First-principles data

- W2Mo2S2Te5Se (Pm): PET-OMAD-S+D3(BJ) (machine-learned potential) heat of formation -0.40 eV/atom
- AuCuO (Cmme), Pb incorporated on the Cu sublattice, sublattice concentration 1/8: GGA-PBEsol cell length c 4.375 Å, average distance from the dopant site to its 2 nearest neighbors 2.366 Å